We ran r2SCAN+rVV10 on the reaction N-H* + Hf(NEtMe)4 → N-Hf(NEtMe)3* + HNEtMe (Hf(NEtMe)4 = tetrakis(ethylmethylamido)hafnium) at a full inhibitor layer of acetylacetone (enol) (bound by Hacac + NH2* → C5H7O2* + NH3; 3.4 per nm²), less one molecule per cell, on amorphous Si3N4, surface groups: 4.3 NH2/nm² + 4.3 NH/nm² (lateral cell area: 1.16 nm²) (remark: not checked against measurements; from a constrained structure, not a true saddle; its edge-sharing tetrahedra may be unusually reactive; one patch of a glass that a learned potential made; the slab has a lower form) and found that its transition-state energy (relative to the separated reactants) is 1.44 eV and its shift of the transition-state energy by the inhibitor (inhibited less uninhibited surface, each at its best site) is 2.21 eV.
We ran r2SCAN on r2SCAN+rVV10 geometries on the reaction Si-N + NH3 → Si-NH2 + H-N of one molecule with one Si-N bond in Si2N2O in non-crystalline form (one bond selected for low ETS, r = 1.79 Å, CN(attacked Si) = 4 N, CN(leaving N) = 3 Si, θ(Si–N–Si) = 93° and 156° relative to the bond) (remark: barely checked against measurements; a learned potential made the glass; probably about 0.2 eV too low, to judge by coupled cluster on molecules) and found that its transition-state energy (relative to the free gas and the empty glass) is 0.33 eV and its activation barrier (from the molecule's lowest state beside the bond) is 0.43 eV.